When an In atom (neighbours O at 2.09, 2.18, 2.19, 2.34, 2.34 and 2.40 Å; nearest metal Ga at 2.99 Å; 5.04 Å from the defect) at an O vacancy (charge +1; the missing O was bonded to 2 In and 1 Zn; nearest metals In at 2.1 Å, Zn at 2.5 Å, In at 2.5 Å, Ga at 3.1 Å and Ga at 3.6 Å) in low-density amorphous InGaZnO₄ (4.75 g/cm³) is calculated with LAK on r2SCAN geometries (remark: not checked against measurements; a learned potential made the glass; the isotropic part lacks core polarization; this form is never the stable one in HSE06), the isotropic hyperfine parameter a for In-115 is 224 MHz, the ¹¹⁵In A-tensor principal value (smallest by absolute value) is 217 MHz, the principal hyperfine parameter Aii of ¹¹⁵In (second largest in magnitude) is 217 MHz and the principal value of A(¹¹⁵In) with the largest magnitude is 239 MHz.